When an ordered monolayer of the carboxylic acid C9H18O2 (R-COOH → RCOO* + ½ H2, R = octyl) on bare Co(0001) (4.76 molecules per nm², 1 per cell) is calculated with BEEF-vdW on rev-vdW-DF2 geometries (remark: not checked against measurements; uncertain by about 0.2 μB), the coating-induced spin moment change of the ferromagnetic slab is 0.0 μB per molecule.